## Y3ONS2 (space group C2/m), S vacancy, site 4i at 0.22 0 0.15, in the growth that favours it most
r²SCAN with HSE06 band edges results
remark: further charges may be stable
formation energy with Fermi level at valence band top (charge +1): -0.67 eV